BaSr₂V₂O₈ [R3m] | DFT (LDA) (remark: doubtful: it includes the strain energy of another functional's geometry) | mixing enthalpy with respect to R3̄m Ba₃V₂O₈ and R3̄m Sr₃V₂O₈: 18.35 meV per atom
Ba₂SrV₂O₈ [R3̄m] | WC (remark: doubtful: it includes the strain energy of another functional's geometry) | mixing enthalpy with respect to R3̄m Ba₃V₂O₈ and R3̄m Sr₃V₂O₈: 17.11 meV per atom